Calculated properties

Within PET-OMat-S (machine-learned potential), Sr2Pb4Te3Se3 [C2/m] is found to have a formation energy of -0.94 eV/atom. SnTi3 [#59] was studied in BEEF-vdW, where its formation energy equals -0.26 eV/atom. Sc4PN3 [#221] was studied in RPA@r²SCAN, where its formation energy equals -1.59 eV/atom. Within revTPSS, Pt5IrMo2 [#38] (remark: doubtful: it includes the strain energy of another functional's geometry) is found to have a formation energy of -0.22 eV/atom. Within SevenNet-l3i5 (machine-learned potential), GaAl3N3P [#6] is found to have a formation energy of -0.83 eV/atom. CsNa2TaSe2S2 [Fmm2] was studied in PBEsol, where its formation energy equals -1.09 eV/atom. Within HSE06, In6NSbP2As2 [#8] (remark: doubtful: it includes the strain energy of another functional's geometry) is found to have a formation energy of -0.12 eV/atom. Al6AgNiPt2 [#156] was studied in PBEsol, where its formation energy equals -0.66 eV/atom. Cd2Pb4Te3Se3 [#5] was studied in PBEsol, where its formation energy equals -0.40 eV/atom. KFeCl4 [P21/c] was studied in MACE-MPA-0 (machine-learned potential), where its formation energy equals -1.37 eV/atom. Al3InSbAs3 [#1] was studied in PBEsol, where its formation energy equals -0.28 eV/atom. K5H3F2 [C2/m] was studied in PBEsol+D3, where its formation energy equals -1.38 eV/atom. Within r²SCAN, Co3Pd2Ni3 [R3m] is found to have a formation energy of 0.07 eV/atom. In2Sc3Lu3O [#42] was studied in PBEsol, where its formation energy equals -0.94 eV/atom. Within PET-MAD-S 1.6 (machine-learned potential), Zr3GeS2Se6 [#1] (remark: doubtful: it includes the strain energy of another functional's geometry) is found to have a formation energy of -1.22 eV/atom. A two-dimensional structure of BiInS [#12] (1 layer) was studied in r²SCAN+D3(BJ)+SOC, where its formation energy equals -0.34 eV/atom.